First-principles data

With r²SCAN+rVV10, we obtain for the reaction SnCl4 → SnCl3* + Cl* on dried a-SiO$_2$ substrate with strained Si exposed at the surface and free OH at 1.4 groups/nm² (1.45 nm² cell) (remark: an unconfirmed saddle; one patch of a glass that a learned potential made; the slab has a lower form) a d$_{TS}$(Cl–Si) of the bond formed in the reaction of 2.52 Å, a d$_{TS}$(Si–O) of the bond cleaved in the reaction of 1.85 Å and a minimum possible magnitude of the transition state's imaginary frequency of 51 1/cm.